According to MACE-MPA-0+D3(BJ) (machine-learned potential), chalcopyrite CuAlS2 has a heat of formation of -0.9 eV per atom. At the optPBE-vdW level, monoclinic Li2CdGeS3Se in Cm, No. 8 shows a heat of formation of -0.9 eV per atom. At the MACE-MPA-0 (machine-learned potential) level, Zn3SO2 in Pm shows a heat of formation of -1.2 eV per atom. According to r2SCAN, tetragonal SrZnPdGe2 in I-4m2, No. 119 has a heat of formation of -0.6 eV per atom. At the WC level, BeCd2STe2 in P63mc (remark: doubtful: it includes the strain energy of another functional's geometry) shows a heat of formation of -0.4 eV per atom. At the r²SCAN-L level, CoPt3Si8 in Pm-3m shows a heat of formation of -0.3 eV per atom. At the LAK level, rhombohedral NiPtCl6 in R-3, No. 148 (remark: doubtful: it includes the strain energy of another functional's geometry) shows a heat of formation of -0.9 eV per atom. According to r2SCAN, TiCo4Cu3 in I4/mmm (remark: doubtful) has a heat of formation of 0.0 eV per atom.